Calculations on H3PO4-facilitated water attack on cluster-modeled SiO2 (Si(OSiH3)3-OH) with Si-O bond rupture in an aqueous medium (associative attack at 1 molar etchant, with 3 more water molecules included explicitly) with ωB97M-V/SMD//B3LYP-D4 (remark: this method missed its lab check; the change with temperature is unreliable) yield a Gibbs energy barrier at 80 °C (largest rise from the reactants or any minimum reached first) of 92.2 kJ/mol, a log10 of the Eyring rate per bond in s⁻¹ (80 °C, 1 mol/L of etchant) of -0.8, a Gibbs energy barrier at 160 °C (largest rise from the reactants or any minimum reached first) of 110.9 kJ/mol and a log10 of the Eyring rate per bond in s⁻¹ (160 °C, 1 mol/L of etchant) of -0.4.
With r2SCAN+rVV10//rev-vdW-DF2, we obtain for CH2OH(ads) → CHOH(ads) + H(ads) on the Ru(10-15) surface (remark: not checked against measurements) a reaction energy (each species adsorbed separately) of -0.16 eV.
With rev-vdW-DF2//r2SCAN+rVV10, we obtain for the reaction Hf(OtBu)4 → Hf(OtBu)3* + OtBu* (with further changes of bonds; Hf(OtBu)4 = tetrakis(tert-butoxo)hafnium) on Cu2O(100) with bridging OH at an areal density of 5.6/nm², standing in for copper's native oxide (A = 1.43 nm² per cell) (remark: r2SCAN+rVV10 missed its lab check on barriers; crowded by its periodic images) a transition-state energy (relative to the separated reactants) of -0.19 eV.
With r2SCAN+rVV10, we obtain for Co grown pseudomorphically on Os(0001) a biaxial misfit strain (positive if stretched) (against its own hcp (0001)) of 10.8 %.
With rev-vdW-DF2, we obtain for an atomic O overlayer on Ni-terminated δ-Ni2Si(100), with axes b < a < c (in-plane cell area 1.05 nm²) (remark: not checked against measurements; the surface itself rearranges; at best metastable in rev-vdW-DF2; may be far too high, as forms that rebuild the surface were set aside) a mean formation energy per adsorbate (11.5 per nm², against O2(g)) of -2.45 eV and a mean formation energy per adsorbate (15.3 per nm², against O2(g)) of -2.29 eV.
Calculations on wurtzite AlN with B on 4.17% of the cation sites ((0001) film at -2% biaxial strain, one quasi-random Al46B2N48 cell, single domain) with GGA-PBEsol (remark: the same calculation in r2SCAN+rVV10 missed its lab check) yield a piezoelectric constant d33,f of a clamped film (along its normal) of 2.82 pm/V.
Calculations on tetragonal (P42/nmc) HfO2 with In on 3.12% of the cation sites and Nb on 3.12% of the cation sites (stress-free, one quasi-random Hf30InNbO64 cell) with HSE (remark: not checked against measurements; the tetragonal cell is distorted, and is tetragonal only on average) yield a calculated band gap (counting any defect levels) of 5.1 eV.
With PBEsol ΔSCF on r2SCAN+rVV10 geometries, we obtain for a C atom (in C2H3O2; bonded to 3 H and C) of reacted acetic acid (split into C2H3O2 (on Mg) and H (on O)) on bare MgO(100) (coverage 0.71 per nm²) (remark: not checked against measurements; other products may be lower) a core-level C 1s binding-energy shift (relative to C bonded to 3 H and C in gaseous AcOH) of -1.72 eV.
With rev-vdW-DF2, we obtain for the reaction Ni(CH3N(CH2)CH2CH2N(CH3)CH3)Cl2* → NiCl2* + CH3N(CH2)CH2CH2N(CH3)CH3* on Al/Ni-terminated NiAl(110) (remark: this method missed its lab check; the barrier may be far too high, as the path may not begin at the reactant's lowest pose) an activation barrier from the adsorbed reactant of 0.69 eV.
Calculations on [WO(O2)2(H2O)2](aq) + H2O2(aq) = [WO(HO2)(H2O2)(O2)(OH)](aq) + H2O (ligand, in any protonation state: peroxide) with PBE0-D3(BJ)/SMD//B3LYP-D4 with no outer waters (remark: not checked against measurements, and ωB97M-V/SMD's mean absolute error on binding constants is 8.1 log units) yield a log10 of the equilibrium constant at 25 °C of -5.2.
With r²SCAN, we obtain for P6_3mc ZnO with a substitutional Nb_Zn concentration of 8.8×10²⁰ cm⁻³ (2.08% of Zn sites) (periodic array of neutral dopants, at the undoped r2SCAN lattice, site symmetry m, no spin-orbit coupling) (remark: not checked against measurements; another form is close in energy, and other methods may prefer it; one dopant per cell can't show mixed charge states) a number of free electrons per dopant of 2.
With HSE, we obtain for the Cl_{C}-V_{C} associate in 4H-CSi (ground-state structure at each charge state q) (remark: its two charges lie on unlike sites or axes; not checked against measurements) a transition level above the valence band top at a hydrostatic volume change of -1.5% (+3/+2) of 1.030 eV, a transition level above the valence band top at a hydrostatic volume change of +1.5% (+3/+2) of 1.078 eV, a transition level above the valence band top at -2% biaxial strain in the (001) plane (+3/+2) of 1.291 eV, a transition level above the valence band top at +2% biaxial strain in the (001) plane (+3/+2) of 0.723 eV, a transition level above the valence band top at -1% strain under uniaxial stress along [100] in the most favourable orientation (+3/+2) of 0.931 eV and a transition level above the valence band top at +1% strain under uniaxial stress along [100] in the most favourable orientation (+3/+2) of 0.878 eV.
With r2SCAN+rVV10, we obtain for the reaction O-H* + Mo(NMe2)4 → O-Mo(NMe2)3* + HNMe2 (first ligand exchange) on SiO2(101) surface (α-cristobalite) bearing 4.9 OH/nm² as single silanols (A = 1.63 nm² per surface cell) (remark: a structure isn't fully relaxed) a length of the new Mo-O bond in the product of 2.03 Å.
Calculations on an O atom (bonded to 2 In, 1 Ga and 1 Zn; 3.63 Å from the defect) at interstitial H (charge -1; as a hydroxyl; nearest metals Ga at 2.4 Å, Zn at 2.6 Å, Ga at 2.6 Å, In at 2.7 Å and In at 2.9 Å) in InGaZnO4 (amorphous, quench rate = 3 K/ps) with LAK on r2SCAN geometries (remark: such values missed their lab check; a learned potential made the glass; metals trap two of the electrons, and in HSE06 such forms are almost never as stable as charge +1; includes a lasting rearrangement of the glass) yield a quadrupole coupling C_Q of ¹⁷O of -2.59 MHz.
With transition-state theory on HSE06-D3(BJ)//r2SCAN+rVV10, we obtain for the reaction Ru(EtCp)* + H2 → RuH* + EtCpH on non-crystalline Ta2O5 with 4.7 OH groups per square nanometre and Ru(EtCp) grafted onto O by reaction of 1,1′-diethylruthenocene with a surface O-H group (EtCpH eliminated) (at a gas pressure of 10 Pa, in a 1.27 nm² simulation cell) (remark: not checked against measurements; a lower path may exist; a structure isn't fully relaxed; one patch of a glass that a learned potential made; other bonds change too; the adsorbed molecule has a nearly broken bond; the product can fall back, so it assumes a further step that takes 1 s; the saddle covers only part of the step; the slab has a lower form; with estimated vibrations) a log10 of the net rate per site in s⁻¹, ignoring competing reactions (150 °C) of -15.0, a log10 of the net rate per site in s⁻¹, ignoring competing reactions (250 °C) of -14.4, a log10 of the net rate per site in s⁻¹, ignoring competing reactions (350 °C) of -13.9 and a log10 of the net rate per site in s⁻¹, ignoring competing reactions (450 °C) of -13.7.
Calculations on Ga on Sn's site in free-standing monolayer 1T-SnS2 with r2SCAN+rVV10 (remark: the same atoms are lower as another defect; such values missed their lab check) yield a transition level above valence band (+2/+1) of -0.91 eV, a transition level below conduction band (+2/+1) of 2.86 eV and a transition level relative to the vacuum level (+2/+1) of -8.02 eV.